{"formula": "wolframite-type WMgO4", "xc": "r²SCAN+U", "heat of formation [eV per atom]": -2.60, "experiment": "formation enthalpy = -1515.9 kJ/mol, or -2.6185 eV/atom (monoclinic, 298.15 K)"}
{"formula": "MoNiCl6", "sg": "C2", "xc": "r²SCAN+U", "atomic volume [Å³ per atom]": 25.1}
{"formula": "A15 GaNb3", "sg": "Pm-3n", "xc": "DFT (PBE)", "ρ_calc [g cm⁻³]": 8.32, "formation energy ΔEcp relative to the most competing phases [meV per atom]": 41, "atomization energy per atom [eV per atom]": 6.08, "electronic DOS g(EF) [per eV per atom]": 1.71}
{"formula": "ZnMg2F6", "sg": "P42/mnm", "xc": "r2SCAN meta-GGA", "ρ_calc [g cm⁻³]": 3.80, "formation energy ΔEcp relative to the most competing phases [meV per atom]": 1, "atomization energy per atom [eV per atom]": 4.55}
{"formula": "GdFeB4", "sg": "Cmmm", "xc": "r2SCAN meta-GGA", "G-modulus [GPa]": 181.8, "Young's modulus E [GPa]": 415}
{"formula": "VW3", "sg": "Fm-3m", "xc": "r2SCAN meta-GGA", "heat of formation [eV per atom]": -0.09}
{"formula": "Os2La2I", "sg": "P-3m1", "xc": "r²SCAN+rVV10", "atomic volume [Å³ per atom]": 30.2}
{"formula": "AuPd2Ni", "sg": "P4/mmm", "xc": "r2SCAN meta-GGA", "largest atom-resolved magnetic moment [Bohr magnetons]": 1.02, "magnetization [T]": 0.00, "magnitude of the spin polarisation P at the Fermi energy [%]": 0.0, "energy of the lowest non-ferromagnetic order relative to the ferromagnetic state [meV per magnetic atom]": -14}
{"formula": "BaGe2Te2", "sg": "P-3m1", "xc": "r²SCAN+rVV10", "magnetic moment [μB/atom]": 0.00}
{"formula": "C2H4O2Se", "sg": "P21", "xc": "r²SCAN+D3", "atomic volume [Å³ per atom]": 12.3}
{"formula": "Co3La4O10", "sg": "Fmm2", "xc": "r²SCAN+U", "heat of formation [eV per atom]": -2.73}
{"formula": "MoTiBr6", "sg": "P42/m", "xc": "r²SCAN+U+rVV10", "largest altermagnetic band splitting [eV]": 0.47, "average AM spin splitting [eV]": 0.124, "altermagnetic (AM) stabilisation energy ΔE = min(E_non-AM) − min(EAM) [meV per magnetic atom]": 0.1}